DFT (PBEsol) gives CuTi (space group P3m1) a N(E) within ~0.2 eV of EF of 0.938 states/eV per atom.

MACE-MPA-0 (machine-learned potential) gives NiCdO2 (space group Fd-3m) a polycrystalline longitudinal elastic wave velocity vl of 6.173 km/s, a polycrystalline transverse sound velocity of 3.304 km/s and a Debye temperature ΘD from the average sound velocity of 487.5 K.

PET-OMAD-S (machine-learned potential) predicts that a free-standing 2D crystal of BN has a mean 2D Young's modulus of 260.9 N/m.

r2SCAN meta-GGA gives Co (space group Fm-3m) a total magnetic moment per atom of 1.9 μ_B/atom. In the lab, it shows a saturation moment per atom of 1.7 μB (fcc, approximate value).

rev-vdW-DF2 gives MgSnS2 (space group P4mm) an E_form of -0.8 eV atom⁻¹.

r2SCAN meta-GGA gives SrCaHfZrO6 (space group F-43m) an atomic volume of 14 Å³ per atom.

HSE06 hybrid DFT predicts that a free-standing 2D crystal of MoSnS4 has a calculated electronic band gap of 0.0 eV.

DFT (PBEsol) gives berthierite (FeSb2S4) (ε_biax = +1.2% in the (001) plane) an energy relative to the unstrained structure of 2.087 meV per atom and an avg. in-plane stress (+ = tension) of 1.402 GPa.

DFT (PBEsol) gives Cu4AgCo (space group Pm) an atomic volume of 12 Å³ per atom.

DFT (PBEsol) gives Co3Ir3MoTi (space group P-4m2) an atomic volume of 13 Å³ per atom.

rSCAN gives Ni2O2Se (space group I41md) (P = 4.5 GPa) a calculated electronic band gap of 0.0 eV.

DFT (PBEsol) predicts that TiLuSO6 (space group P312) has a calculated electronic band gap of 0.0 eV.

DFT (PBEsol) gives a sheet of GeSb2SeTe3 (-2.4% biaxial strain in its plane) a mean NN distance of 2.891 Å, a vertical distance between the top and bottom atoms of 10.88 Å, a minimum first-shell coordination distance d_min of Se of 2.965 Å and a maximum first-shell bond length around selenium of 2.968 Å.

PET-OMat-S (machine-learned potential) predicts that TaZr (space group Cmmm) has an atomic volume of 20 Å³ per atom.

DFT (PBE) gives Hf2BiLiO6 (space group I-42m) (remark: doubtful: it includes the strain energy of another functional's geometry) an E_form of -2.6 eV atom⁻¹.

PBE+D3(BJ) gives Cu2InAlO4 (space group P-3m1) (-2% biaxial strain in the (10-10) plane) a calculated electronic band gap of 0.9 eV.

MACE-MPA-0 (machine-learned potential) predicts that Zr2PbCaO6 (space group Amm2) (P = 8 GPa) has an atomic volume of 14 Å³ per atom.

PET-OMat-S (machine-learned potential) gives As2Sb2S3Te3 (space group Cm) (remark: doubtful: it relaxed to a cell whose proportions differ from the given one's by over 8%) a frequency of the lowest Γ-point optical mode (negative values denote imaginary frequencies) of -56.08 1/cm.

DFT-LDA gives TeCrO6 (space group Amm2) (remark: doubtful) a N(E) within ~0.2 eV of EF of 0.179 states/eV per atom.

PBE0 predicts that NbTaSc2O8 (space group I-4) (-3% biaxial strain in (001), no Poisson relaxation) has a calculated direct band gap of 6.303 eV.

r2SCAN+rVV10 gives ZrWC2 (space group P3m1) (remark: doubtful: it includes the strain energy of another functional's geometry) an E_form of -0.1 eV atom⁻¹.

r2SCAN+rVV10 predicts that In2Al4N3Sb3 (space group P3m1) (at 4 GPa) has a ΔV/V0 of -4.720 %.

AM05 gives Ru3Co (space group R-3m) (remark: doubtful) a N(E) within ~0.2 eV of EF of 1.309 states/eV per atom and an average band velocity magnitude at EF of 4.290 10⁵ m/s.

SevenNet-l3i5 (machine-learned potential) gives HgNdMgNa (space group F-43m) (uniaxial ε_[001] = +2%, ε⊥ = 0) (remark: not the ground state) an energy relative to the unstrained structure of 1.235 meV per atom and a uniaxial stress (tension positive) of 0.719 GPa.